Within DFT-r2SCAN, Zr2VCrGe2 (space group Immm) (remark: doubtful: the cells may be in different spin or electronic states, so their differences needn't come from the stated change) is found to have a volumetric mass density of 6.930 g/cc, an average nearest-neighbor distance ⟨dNN⟩ of 2.675 Å, an average distance between V and its 8 nearest neighbours of 2.667 Å and an average distance between Cr and its 8 nearest neighbours of 2.646 Å.
Within DFT-PBEsol, hexagonal W2AlC (space group P6_3/mmc, #194) is found to have a volume of 13 Å³ per atom.
Within PBEsol+DMFT, Hf2TiAl (space group Fm-3m) is found to have a computed band gap of 0.0 eV.
monoclinic RbGeH2 (space group C2, #5) was studied in DFT-HSE06 (remark: without LO-TO splitting), where its maximum zone-center phonon frequency (no LO-TO splitting) equals 1776 cm^-1.